First-principles data

When a neutral Hf-on-Fe antisite in Hf3Fe2In [P4/mmm] (24-atom cell, from the pure elements) is calculated with PBEsol, the defect formation enthalpy ΔH_f is 2.6 eV. We ran r2SCAN+SOC on a neutral Cu vacancy in ZrCuGa [F-43m] (48-atom cell) and found that its electronic density of states near the Fermi level (within about 0.4 eV) is 0.359 states/eV per atom. When a film with its surfaces parallel to the (110) planes of TiNb (about 10 Å thick) is calculated with HSE06, the calculated electronic band gap is 0.0 eV. When a neutral Ta vacancy in TaNb7 [I4/mmm] (32-atom cell, Ta-rich) is calculated with r2SCAN+rVV10+SOC, the defect formation enthalpy ΔH_f is 3.1 eV. When LaYSi2O7 [C2] is calculated with BEEF-vdW (remark: doubtful: the cell and its end members may not have kept one structure), the energy relative to the composition-weighted average of Y2Si2O7 and La2Si2O7 in their C2/m forms is -2.581 meV atom⁻¹. We ran r2SCAN on Y5ScSb6 [C2/m] and found that its unit-cell edge length a is 7.541 Å, its length of lattice vector b is 13.06 Å and its cell length c is 7.547 Å. We ran mBEEF on Tl at the Ga position in VGa2Al8 [P-1] (1 in 6) (remark: doubtful: it includes the strain energy of another functional's geometry) and found that its substitution energy E_sub is 1.2 eV. We ran r2SCAN on Ag2CdSnTe2SSe [P1] and found that its median energy of optical transitions is 3.592 eV and its energy relative to the composition-weighted average of Ag2CdSnS3Se and Ag2CdSnTe3Se in their Cm forms is 6.372 meV atom⁻¹. We ran HSE06 on a MgH2OCl2(001) slab [Pnma] (11.3 Å film) and found that its electron affinity is 2.6 eV. We ran r2SCAN on the (11-20) surface of CaAuSb [P63mc] (4.6 Å film) (remark: doubtful) and found that its E_vac − E_VBM is 4.3 eV. We ran SOGGA on Bi substituting for Hf in ScHf2N3 [P-3m1] (1 in 8) and found that its electronic density of states near the Fermi level (within about 0.4 eV) is 0.253 states/eV per atom. When Ti4ZnGe7 [I-4m2] is calculated with HSE06, the electronic density of states near the Fermi level (within about 0.4 eV) is 0.319 states/eV per atom.